Computed values

| compound | case | theory | remark | result |
|---|---|---|---|---|
| an O vacancy near the interface of amorphous Al2O3 on amorphous InGa3Zn2O8 | 4.9 Å into the amorphous InGa3Zn2O8 from interface 1, total charge +2, reaction: H in the O vacancy + H on a nearby anion → the vacancy + H2 | HISS | one path at one site in one model; not checked against measurements | forward energy barrier 1.27 eV; back-reaction barrier, Eb,rev 0.00 eV; ΔE = E_final − E_initial 1.27 eV |
| N vacancy near the Si3N4/GaN interface, polar faces of GaN | 5.3 Å into the amorphous Si3N4 from interface 2, the N face, (000-1), of GaN against Si3N4, total charge +2, reaction: H in the N vacancy → the vacancy + H on a nearby anion | HSE06 | one path at one site in one model; a route with other bond changes is lower; not checked against measurements | forward energy barrier 2.36 eV; back-reaction barrier, Eb,rev 1.99 eV |
| an O vacancy near the interface of amorphous SiO2 on amorphous InGaZnO4 (model 2) | 5.4 Å into the amorphous SiO2 from interface 1, total charge 0, reaction: Si-Si + a free H atom → Si• + H-Si, or a bridge of H | r²SCAN+rVV10 | one path at one site in one model; the start was held apart, and is no minimum; a doubtful saddle; no saddle lies above both ends; not checked against measurements | forward energy barrier 0.00 eV |
| a regular Hf-O bond near the interface of amorphous HfO2 on amorphous SiO2 | 2.1 Å into the amorphous HfO2 from interface 1, total charge 0, reaction: Hf-O + HF → Hf-F + H-O | HISS | one path at one site in one model; not checked against measurements | forward energy barrier 1.15 eV |
| SiO2 on Si(001) | Si dangling bond (backed by three Si, a model of the Pb1 centre) near the interface, 0.6 Å into the Si from interface 2, total charge 0, reaction: Si-H + H2O → Si-OH + H2 | r²SCAN+rVV10 | one path at one site in one model; not checked against measurements | forward energy barrier 1.50 eV |
| near-interfacial V_O in an amorphous HfO2/In2O3 bilayer, both layers amorphous | 1.6 Å into the amorphous In2O3 from interface 2, total charge +1, reaction: H in the O vacancy → the vacancy + H on a nearby anion | r²SCAN | one path at one site in one model; may include a change elsewhere in the stack; not checked against measurements | forward energy barrier 1.13 eV |
| a regular O atom near the interface of amorphous HfO2 on amorphous In3GaZn2O8 | 0.4 Å into the amorphous HfO2 from interface 1, total charge +1, reaction: O-H → H on another O, sought towards the channel's middle | r²SCAN | one path at one site in one model; the start is hardly a minimum; not checked against measurements | forward energy barrier 0.01 eV; ΔE = E_final − E_initial -0.34 eV |
| vacant N site near the junction of Si3N4 with the (001) surface of Si | 0.1 Å into the Si from interface 1, total charge +1, reaction: among the atoms of the N vacancy + H2, a step that breaks H-H and forms Si-H and Si-H | HSE06 | one path at one site in one model; a more direct path may be much lower; not checked against measurements | forward energy barrier 0.33 eV; back-reaction barrier, Eb,rev 2.29 eV |
| C DB (C3≡C•, central C on a top-layer Si site) near the SiO2/4H-SiC interface (polar faces, model 4) | 0.9 Å into the 4H-SiC from interface 1, the Si face, (0001), of 4H-SiC against SiO2, total charge 0, reaction: C• + HF → C-F + H | r²SCAN+rVV10 | one path at one site in one model; not checked against measurements | forward energy barrier 2.44 eV; back-reaction barrier, Eb,rev 0.77 eV; ΔE = E_final − E_initial 1.67 eV |
| a Si dangling bond (backed by two N and one O) near the interface of Si4O5N2 on Si(001) | 1.9 Å into the amorphous Si4O5N2 from interface 1, total charge 0, reaction: Si-H + HF → Si-F + H2 | r²SCAN | one path at one site in one model; not checked against measurements | forward energy barrier 1.62 eV; back-reaction barrier, Eb,rev 2.68 eV; ΔE = E_final − E_initial -1.06 eV |
| host-network oxygen near the interface of a-InGaZnO4 covered by a-Al2O3 | 3.8 Å into the amorphous InGaZnO4 from interface 1, total charge +1, reaction: O-H → H on another O, sought towards the channel's middle | HSE06 | one path at one site in one model; the reactants have a lower arrangement; not checked against measurements | forward energy barrier 0.51 eV; ΔE = E_final − E_initial -0.65 eV |
| Si₂Ge≡Si• centre near the interface of SiO2 on Si0.5Ge0.5(001) pseudomorphically strained to Si | 0.8 Å into the Si0.5Ge0.5 from interface 2, total charge 0, reaction: Si• + HF → Si-F + H | r²SCAN | one path at one site in one model; the released atom ends up bonded, not free; not checked against measurements | forward energy barrier 1.22 eV; back-reaction barrier, Eb,rev 2.09 eV; ΔE = E_final − E_initial -0.87 eV |
| a Ge dangling bond (backed by two Ge and one Si) near the interface of SiO2 on relaxed Si0.25Ge0.75(001) | 0.5 Å into the Si0.25Ge0.75 from interface 2, total charge +1, reaction: Ge-H + H on an anion → bare Ge + H2 | r²SCAN | one path at one site in one model; the same calculation in HSE06 missed its lab check | forward energy barrier 0.51 eV; back-reaction barrier, Eb,rev 0.33 eV; ΔE = E_final − E_initial 0.18 eV |
| dangling bond on a Si atom bound to one other Si and two O atoms in the vicinity of the SiO2 interface on (110) Si0.75Ge0.25 pseudomorphic to Si | 1.4 Å into the amorphous SiO2 from interface 1, total charge 0, reaction: Si• + H2 → Si-H + H | r²SCAN | one path at one site in one model; the released atom ends up bonded, not free; the same calculation in HSE06 missed its lab check | forward energy barrier 0.84 eV; back-reaction barrier, Eb,rev 0.85 eV; ΔE = E_final − E_initial -0.01 eV |
| an O vacancy near the interface of HfO2/SiO2 on Si(001) | 1.1 Å into the amorphous HfO2 from interface 2, the first interface of SiO2 with HfO2, total charge 0, reaction: the O vacancy + H2 → 2 H on its cations | RPBE | one path at one site in one model; the start was held apart, and is no minimum; the H2 is bound to the site; a doubtful saddle; no saddle lies above both ends; not checked against measurements | forward energy barrier 0.00 eV |
| regular Zn–O bond near the interface between amorphous InGaZn4O7 and amorphous HfO2 on top of it | 1.9 Å into the amorphous InGaZn4O7 from interface 2, total charge 0, reaction: Zn-O + H2O → Zn-OH + H-O | RPBE | one path at one site in one model; not checked against measurements | forward energy barrier 0.88 eV; back-reaction barrier, Eb,rev 0.32 eV; ΔE = E_final − E_initial 0.56 eV |